Computed values

| compound | space group | case | observed | theory | result |
|---|---|---|---|---|---|
| aluminate sodalite Ca₄Al₆WO₁₆ | I4̄3m, No. 217 | - | Ca4Al6WO16 (sodalite type): bulk modulus 59 GPa | HSE06 | bulk modulus 89 GPa |
| alpha-CaSiN₂ | - | using the r²SCAN-relaxed structure | optical gap 4.16 eV (orthorhombic, approximate value, diffuse reflection spectrum) | evGW0 | theoretical band gap 5.58 eV |
| La3Ni | Pnma | - | - | LDA | net moment 0.00 μB per atom |
| rock-salt LaS | Fm-3m | - | - | optB86b-vdW | isotropic shear modulus 41.3 GPa; isotropic Young's modulus 107 GPa; isotropic Poisson's ratio 0.294; elastic constant C11 213 GPa; elastic constant C12 23.4 GPa; elastic constant C13 23.4 GPa |